First-principles data

1. [Cd(SO4)2(H2O)4]2- in aqueous media, octahedral, singlet, ligand bound by 2 sulfuryl O; ligand, in any protonation state: sulfate: ωB97M-V/SMD//B3LYP-D4 with no outer waters Cd charge in Knizia's intrinsic atomic orbital scheme 1.57 e, average net charge per SO4 ligand from IAO population analysis -1.73 e, mean IAO fragment charge per aquo ligand -0.03 e, IAO partial charge of the most positively charged hydrogen atom 0.419 e